Crystal & Space group & System & Theory & Remark & Change in the rigid work of separation per Cu atom (from the pure crystal's) [eV] & Peak traction (in rigid separation, estimated at r2SCAN's peak opening) [GPa] & Relative change in the peak traction (from the pure crystal's, estimated at r2SCAN's peak opening) [%] \\
\hline
molybdenum & Im$\bar{3}$m, No. 229 & cleavage through a sheet of Cu on Mo sites in the (100) plane, Cu areal density 2.52 nm⁻², i.e. 1 per 4 in-plane primitive cells, uncharged cell, interlayer spacing 1.58 Å at the cut & PBEsol on rescaled r²SCAN geometries & not checked against measurements; may be of another magnetic state & -2.00 & 38.9 & -7.9 \\